{"compound": "Zr6OsNi", "space_group": "I4/mmm", "method": "MACE-MPA-0 (machine-learned potential)", "bulk modulus B [GPa]": 123}
{"compound": "Sn2Zn4SSe5", "space_group": "Cm", "method": "HSE", "formation energy per atom [eV per atom]": -0.64}